## Mg2MnAl3 in Cmcm
r2SCAN meta-GGA results
Drude plasma energy ħΩ_p: 3.32 eV
square root of the mean-square Fermi velocity: 4.92 ×10⁵ m/s
ρλ: 24.0 ×10⁻¹⁶ Ω m²
smallest principal plasma frequency: 2.30 eV
largest intraband plasma frequency: 3.89 eV
ρ_0λ along the best axis: 17.9 ×10⁻¹⁶ Ω m²

## AgNb2Se4 in P3m1
r2SCAN+rVV10 results
L* value: 69
a*: -4
yellowness (b*): -4
C*: 6

## Sr2Pd3Ga5 in Ibam
r2SCAN meta-GGA results
worst-axis resistivity scaling figure of merit ρ_0 × λ: 33.9 ×10⁻¹⁶ Ω m²

## Rb3NpV2Se6 in C2/m
r2SCAN+rVV10 results
band center ε_3d − E_F of occupied V states: -1.34 eV
Se 4p orbital occupancy per atom: 4.8
band center ε_4p − E_F of occupied Se states: -2.62 eV

## Na3BiCl6 in C2
HSE06 hybrid DFT results
calculated band gap E_g: 4.97 eV

## WCoNiRu in Pmmm
r2SCAN meta-GGA results
largest magnetic moment from the spin density integrated over an atomic sphere: 1.49 μ_B

## Ca3Mn2CmO8 in P4mm
r2SCAN+U results
calculated band gap E_g: 0.00 eV

## La2Zn3AlGe4 in P-4m2
r2SCAN meta-GGA results
400–700 nm absorption cross section per volume of a sphere in water in the small-particle limit: 11 μm²/μm³
700–1350 nm absorption cross section per volume of a sphere in water in the small-particle limit: 4.2 μm²/μm³

## Cs2LiNpI6 in R-3m
r2SCAN+U results
formation energy per atom: -1.60 eV per atom

## C10H8N8 in P-1
HSE06 hybrid DFT results
calculated band gap E_g: 3.65 eV

## Sc3TiCo8 in R3m
r2SCAN meta-GGA results
mean Bader basin volume V_Bader of Sc: 10.5 Å³
mean Bader basin volume V_Bader of Ti: 11.1 Å³
mean Bader basin volume V_Bader of Co: 14.7 Å³

## RbAgPu2S4 in Cmcm
r2SCAN+rVV10 results
magnetization M: 1.25 Bohr magnetons per atom

## CsHgGa2I8 in P-3
r2SCAN+rVV10 results
magnetization M: 0.00 Bohr magnetons per atom

## Tl2YAcS4 in P2/m
r2SCAN+rVV10 results
mean Bader basin volume V_Bader of Tl: 31.2 Å³
mean Bader basin volume V_Bader of Y: 15.1 Å³
mean Bader basin volume V_Bader of Ac: 24.2 Å³
mean Bader basin volume V_Bader of S: 31.2 Å³

## Y2RhSn in P2_1/m, 119Sn Mössbauer spectrum
r2SCAN meta-GGA results
Sn Mössbauer shift δ (w.r.t. CaSnO3 or SnO2): 1.87 mm/s
quadrupole splitting ΔE_Q of Sn: -1.27 mm/s
V_zz(Sn): 15.2 ×10²¹ V/m²
electric field gradient asymmetry η at the tin nucleus: 0.16

## VMnRh6 in P4/mmm
r2SCAN meta-GGA results
mean Bader basin volume V_Bader of V: 8.9 Å³
mean Bader basin volume V_Bader of Mn: 10.0 Å³
mean Bader basin volume V_Bader of Rh: 15.0 Å³

## CaCu2V2O8 in P2_1/c
r2SCAN shifted to the HSE06 gap results
static index of refraction (electronic only): 2.04
electronic contribution to the dielectric constant: 4.14
refractive index at a wavelength of 589 nm: 2.11
birefringence in the long-wavelength limit: 0.132
birefringence Δn at 589 nm: 0.154
Abbe number: 19

## SrMgPdGa in R3m
r2SCAN meta-GGA results
average Bader charge of Sr: 1.36 e
average Bader charge of Mg: 1.45 e
average Bader charge of Pd: -1.83 e
average Bader charge of Ga: -0.99 e

## Cu2NiPS4 in I-4
r2SCAN meta-GGA results
largest magnetic moment from the spin density integrated over an atomic sphere: 0.76 μ_B

## C14H19NO in P2_1
r2SCAN with spin–orbit coupling results
valence-band spin-splitting energy: 0.00 meV
energy separation of the spin-split conduction bands: 0.00 meV

## Y5Ru4Cu in P4/mmm
r2SCAN meta-GGA results
B_0: 105 GPa

## BaMgAgGe2 in I-4m2
r2SCAN meta-GGA results
free-carrier plasma energy without interband screening: 3.99 eV
minimum unscreened ħω_p over polarizations: 3.69 eV
lowest plasmon frequency: 12.20 eV
absorptance averaged over the solar spectrum in the opaque limit: 53 %
visible transmittance T_vis at a film thickness of 10 nm: 34 %
spectral width of the indefinite-permittivity range: 0.00 eV

## KBiSn2Br8 in P2/m
r2SCAN shifted to the HSE06 gap with spin–orbit coupling results
static index of refraction (electronic only): 2.30
electronic contribution to the dielectric constant: 5.28
refractive index at a wavelength of 589 nm: 2.87
birefringence in the long-wavelength limit: 0.161
birefringence Δn at 589 nm: 0.644
lowest photon energy with direct absorption coefficient α_dir ≥ 1 μm⁻¹: 1.95 eV

## Ba5Ga6 in P6_3/mcm
r2SCAN meta-GGA results
saturation magnetization: 0.061 T
spin polarization at the Fermi level: 71 %

## Ba2In6Ga3 in P-62m
r2SCAN meta-GGA results
Fermi-level density of states: 0.41 per eV per atom

## Ca3Pt8Sb in R3m
r2SCAN meta-GGA results
Drude plasma energy ħΩ_p: 3.10 eV
square root of the mean-square Fermi velocity: 3.68 ×10⁵ m/s
ρλ: 20.3 ×10⁻¹⁶ Ω m²
smallest principal plasma frequency: 2.48 eV
largest intraband plasma frequency: 3.37 eV
ρ_0λ along the best axis: 17.8 ×10⁻¹⁶ Ω m²

## SnIrO4 in Cmmm
r2SCAN meta-GGA results
B_0: 235 GPa

## C4N4Te in P212121
r2SCAN+rVV10 shifted to the HSE06 gap results
calculated E_onset − E_g: 0.02 eV
lowest photon energy with direct absorption coefficient α_dir ≥ 10 μm⁻¹: 2.98 eV
absorption coefficient at 589 nm from direct transitions: 0.00 per μm
photovoltaic efficiency limit of a 0.5 μm film from direct optical transitions: 16.6 %

## KMoO3F in P2_1/m
r2SCAN meta-GGA results
mean Bader basin volume V_Bader of K: 19.2 Å³
mean Bader basin volume V_Bader of Mo: 9.2 Å³
mean Bader basin volume V_Bader of O: 16.8 Å³
mean Bader basin volume V_Bader of F: 14.3 Å³

## Ti2Co3Ni3 in Pmmm
r2SCAN meta-GGA results
worst-axis resistivity scaling figure of merit ρ_0 × λ: 23.4 ×10⁻¹⁶ Ω m²
charge-current spin polarization P_j: -14 %

## Sr3Ac2UN6 in C2/m
r2SCAN meta-GGA results
V_zz(Ac): 39.1 ×10²¹ V/m²
electric field gradient asymmetry η at the actinium nucleus: 0.19
V_zz(U): 4.80 ×10²¹ V/m²
electric field gradient asymmetry η at the uranium nucleus: 0.58

## Fe2RuBr8 in C2/m
r2SCAN+U+rVV10 shifted to the HSE06 gap results
lowest photon energy with direct absorption coefficient α_dir ≥ 10 μm⁻¹: 1.93 eV
photovoltaic efficiency limit of a 0.5 μm film from direct optical transitions: 19.6 %